crystal; space group; theory; result
PbSnCl6; R-3; r2SCAN+rVV10; "magnitude of e²qQ/h at the Cl site 35.3 MHz; frequency of the uppermost Cl NQR line 18.0 MHz"
Pd5Rh; P4/mmm, No. 123; r2SCAN; "shear modulus G 70.7 GPa; tensile modulus 189 GPa; Poisson's ratio 0.33; calculated density 11.8 g cm⁻³; hydrostatic bulk modulus 190 GPa; universal anisotropic index 0.85"
Ir2MnNi6; P-1, No. 2; r2SCAN; B0 219 GPa
BCo14La2; P42/mnm, No. 136; r2SCAN; atomic volume 13.1 Å3/atom